Calculated properties

According to r²SCAN, Fe6NiPt5 (space group Immm) has a mean Bader charge on iron atoms of 0.71 e, a mean Bader charge on nickel atoms of -0.03 e and a mean Bader charge on platinum atoms of -0.84 e. At the r²SCAN level, BaIn2Sn3 (space group P6/mmm, #191) shows a mean Bader charge on barium atoms of 1.31 e, a mean Bader charge on indium atoms of -0.14 e and a mean Bader charge on tin atoms of -0.34 e. At the r2SCAN+rVV10 level, Fr2TlBiCl6 (space group P21/c) shows a mean Bader charge on francium atoms of 0.90 e, a mean Bader charge on thallium atoms of 0.75 e, a mean Bader charge on bismuth atoms of 1.74 e and a mean Bader charge on chlorine atoms of -0.71 e. At the r2SCAN+rVV10 level, (NH4)2Nd2(CO3)(C2O4)3·2H2O (space group P-1, #2) shows a mean Bader charge on nitrogen atoms of -1.18 e, a mean Bader charge on hydrogen atoms of 0.55 e, a mean Bader charge on neodymium atoms of 2.33 e, a mean Bader charge on carbon atoms of 1.83 e and a mean Bader charge on oxygen atoms of -1.28 e. At the r²SCAN level, Pd9AgSb2 (space group P4/mmm, #123) shows a mean Bader charge on palladium atoms of -0.17 e, a mean Bader charge on silver atoms of 0.12 e and a mean Bader charge on antimony atoms of 0.70 e. According to r²SCAN, Sr2IrPtZn6 (space group Fm-3m, #225) has a mean Bader charge on strontium atoms of 1.45 e, a mean Bader charge on iridium atoms of -1.48 e, a mean Bader charge on platinum atoms of -1.51 e and a mean Bader charge on zinc atoms of 0.02 e. At the r²SCAN level, BaIrV2O8 (space group P-3, #147) shows a mean Bader charge on barium atoms of 1.68 e, a mean Bader charge on iridium atoms of 2.01 e, a mean Bader charge on vanadium atoms of 2.23 e and a mean Bader charge on oxygen atoms of -1.02 e. According to r²SCAN, Ni3Pd2In8 (space group Cmmm, #65) has a mean Bader charge on nickel atoms of -0.46 e, a mean Bader charge on palladium atoms of -0.86 e and a mean Bader charge on indium atoms of 0.39 e. According to r²SCAN, Ti3MoAu (space group Cmcm, #63) has a mean Bader charge on titanium atoms of 0.95 e, a mean Bader charge on molybdenum atoms of -0.93 e and a mean Bader charge on gold atoms of -1.93 e. According to r²SCAN, CuFe3Cr8S16 (space group P-4m2, #115) has a mean Bader charge on copper atoms of 0.60 e, a mean Bader charge on iron atoms of 1.15 e, a mean Bader charge on chromium atoms of 1.41 e and a mean Bader charge on sulfur atoms of -0.96 e. At the r2SCAN+rVV10 level, delta-GaSe (space group P63mc) shows a mean Bader charge on gallium atoms of 0.73 e and a mean Bader charge on selenium atoms of -0.73 e. According to r²SCAN, RbZn(HSeO3)2Cl (space group P2/c, #13) has a mean Bader charge on rubidium atoms of 0.90 e, a mean Bader charge on zinc atoms of 1.35 e, a mean Bader charge on hydrogen atoms of 0.64 e, a mean Bader charge on selenium atoms of 2.07 e, a mean Bader charge on chlorine atoms of -0.72 e and a mean Bader charge on oxygen atoms of -1.16 e. According to r²SCAN, MgCoGa (space group Imma, #74) has a mean Bader charge on magnesium atoms of 1.58 e, a mean Bader charge on cobalt atoms of -0.85 e and a mean Bader charge on gallium atoms of -0.73 e. At the r2SCAN+rVV10 level, Rb2Po5 (space group C2/m, #12) shows a mean Bader charge on rubidium atoms of 0.78 e and a mean Bader charge on polonium atoms of -0.31 e. According to r2SCAN+rVV10, Ba5Bi2OS (space group P4/mmm, #123) has a mean Bader charge on barium atoms of 1.33 e, a mean Bader charge on bismuth atoms of -1.84 e, a mean Bader charge on oxygen atoms of -1.48 e and a mean Bader charge on sulfur atoms of -1.52 e. According to r2SCAN+rVV10, Sr2EuSe3 (space group P-3m1, #164) has a mean Bader charge on strontium atoms of 1.50 e, a mean Bader charge on europium atoms of 1.46 e and a mean Bader charge on selenium atoms of -1.48 e. At the r²SCAN level, BaNi2Ga (space group R-3m, #166) shows a mean Bader charge on barium atoms of 1.15 e, a mean Bader charge on nickel atoms of -0.51 e and a mean Bader charge on gallium atoms of -0.13 e. According to r²SCAN, ScMg3 (space group Pm-3m, #221) has a mean Bader charge on scandium atoms of 0.88 e and a mean Bader charge on magnesium atoms of -0.29 e. At the r²SCAN level, TaNb2W (space group F-43m) shows a mean Bader charge on tantalum atoms of 0.26 e, a mean Bader charge on niobium atoms of 0.39 e and a mean Bader charge on tungsten atoms of -1.03 e. At the r²SCAN level, La2MgNi16 (space group R3m, #160) shows a mean Bader charge on lanthanum atoms of 1.46 e, a mean Bader charge on magnesium atoms of 1.59 e and a mean Bader charge on nickel atoms of -0.28 e. According to r²SCAN, Tb2Co3Ga9 (space group Cmcm) has a mean Bader charge on terbium atoms of 1.45 e, a mean Bader charge on cobalt atoms of -0.55 e and a mean Bader charge on gallium atoms of -0.14 e. At the r²SCAN level, NaSiON (space group Pca21) shows a mean Bader charge on sodium atoms of 0.87 e, a mean Bader charge on silicon atoms of 3.22 e, a mean Bader charge on oxygen atoms of -1.67 e and a mean Bader charge on nitrogen atoms of -2.43 e. According to r2SCAN+rVV10, Hg2AsCl2 (space group C2/m) has a mean Bader charge on mercury atoms of 0.53 e, a mean Bader charge on arsenic atoms of 0.08 e and a mean Bader charge on chlorine atoms of -0.57 e. According to r2SCAN+rVV10, RbCdSnCl5 (space group C2/c, #15) has a mean Bader charge on rubidium atoms of 0.88 e, a mean Bader charge on cadmium atoms of 1.17 e, a mean Bader charge on tin atoms of 1.36 e and a mean Bader charge on chlorine atoms of -0.68 e.